Formula & Space group & Theory & Result \\
\hline
ordered NiSe$_{0.5}$Te$_{0.5}$ & No. 187 & SevenNet-0 (machine-learned potential) & average volume per atom 17.1 Å3/atom \\
Co$_4$CdCaO$_8$ & No. 216 & CHGNet 0.3.0 (machine-learned potential) & K$_0$ 87 GPa \\